- supported Sn_3 cluster on a single layer of MoSe2, energetically best mounded or standing shape: r2SCAN+rVV10 shortest Sn-Sn bond length in the cluster 2.72 angstrom, minimum distance to surface Se atoms 2.95 angstrom, sum of the Bader charges of the cluster atoms 0.32 e, sum of the Hirshfeld spin moments of the cluster atoms 0.0 μB, cluster–substrate binding energy excluding the relaxation of the detached cluster (positive = bound) 0.97 eV
- 3-atom Sn nanocluster on the (101) face of α-cristobalite SiO2 carrying 2.4 Me3SiO groups/nm² and 2.4 OH groups/nm², most favorable lying-down configuration: r2SCAN+rVV10 (remark: may include a change of the surface itself; the flat form isn't level) shortest Sn-Sn bond length in the cluster 2.83 angstrom, minimum distance to surface H atoms 3.37 angstrom, sum of the Bader charges of the cluster atoms 0.07 e, sum of the Hirshfeld spin moments of the cluster atoms 1.8 μB, cluster–substrate binding energy excluding the relaxation of the detached cluster (positive = bound) 0.27 eV